Computed values

formula	space group	system	method	remark	result
RuCu	P-6m2	-	GGA-PBE	-	N(E) within ~0.2 eV of EF 1.231 states/eV per atom; mean carrier speed at the Fermi energy 3.699 10⁵ m/s
IrNiSi	F-43m, no. 216	-	LDA (VWN)	-	N(E) within ~0.2 eV of EF 0.815 states/eV per atom; mean carrier speed at the Fermi energy 3.609 10⁵ m/s
Co5Pt2Cu	P3m1, no. 156	+1.5% equibiaxial strain in (0001), other strain components zero	r2SCAN meta-GGA	-	N(E) within ~0.2 eV of EF 0.824 states/eV per atom; spin polarization near EF -64.69 %; largest atomic spin magnetic moment 2.089 μ_B
MnFeCo3Ni3	P4mm, no. 99	-1% strain applied along the [110] axis	GGA-PBEsol	-	N(E) within ~0.2 eV of EF 1.232 states/eV per atom; spin polarization near EF -1.40 %; largest atomic spin magnetic moment 2.638 μ_B; E_strain 1.100 meV/atom; stress along the uniaxial loading direction (positive for tension) -2.926 GPa
TiFe	Pm-3m	-	GGA-PBE	-	N(E) within ~0.2 eV of EF 0.283 states/eV per atom; mean carrier speed at the Fermi energy 4.508 10⁵ m/s
Sn3Si5	P3m1	on the lattice of Ge3Si5	GGA-PBE	-	N(E) within ~0.2 eV of EF 0.235 states/eV per atom
CsB2C6	Amm2, no. 38	+0.8% strain applied along the [010] axis	GGA-PBE	doubtful: the k-mesh, or the interpolation on it, may be too coarse	N(E) within ~0.2 eV of EF 0.236 states/eV per atom
BaAu5	P6/mmm, no. 191	uniaxial ε_[1-100] = +4.5%, ε⊥ = 0	rSCAN	doubtful: the k-mesh, or the interpolation on it, may be too coarse	N(E) within ~0.2 eV of EF 0.445 states/eV per atom
BaPtIn	P-6m2, no. 187	-	LAK	-	N(E) within ~0.2 eV of EF 0.710 states/eV per atom; mean carrier speed at the Fermi energy 4.557 10⁵ m/s
ordered InP0.5Sb0.5	P3m1, no. 156	+1% equibiaxial strain in (11-20)	SCAN	doubtful: the k-mesh, or the interpolation on it, may be too coarse	N(E) within ~0.2 eV of EF 0.045 states/eV per atom
L21 NbRu2Al	-	-	GGA-PBEsol	-	N(E) within ~0.2 eV of EF 0.080 states/eV per atom; isotropically averaged Drude plasma energy 1.595 eV; orientation-averaged ρλ product 82.27 10⁻¹⁶ Ω m²
LiMg2Pt	Fm-3m, no. 225	-	r2SCAN meta-GGA	-	N(E) within ~0.2 eV of EF 0.352 states/eV per atom; mean carrier speed at the Fermi energy 8.576 10⁵ m/s
Cu2TiPd	P4/mmm, no. 123	using the Cu2ZrPd cell parameters	revTPSS	-	N(E) within ~0.2 eV of EF 1.144 states/eV per atom; mean carrier speed at the Fermi energy 2.473 10⁵ m/s
CoAl	R-3m, no. 166	-1% equibiaxial strain in (0001)	r2SCAN+rVV10	-	N(E) within ~0.2 eV of EF 0.599 states/eV per atom; mean carrier speed at the Fermi energy 3.519 10⁵ m/s; spin polarization near EF -48.51 %; largest atomic spin magnetic moment 1.782 μ_B
W2Cr	P-3m1, no. 164	-	WC+SOC	-	N(E) within ~0.2 eV of EF 0.874 states/eV per atom
Fe3CoB4	Pm, no. 6	-1.5% strain applied along the [010] axis	RPBE	-	N(E) within ~0.2 eV of EF 0.668 states/eV per atom; spin polarization near EF -65.33 %; largest atomic spin magnetic moment 1.374 μ_B